DFT results

1. Ba3Ag2In in P4/mmm: r²SCAN E_form -0.33 eV per atom
2. ScPtGe in Pnma: r²SCAN E_form -1.15 eV per atom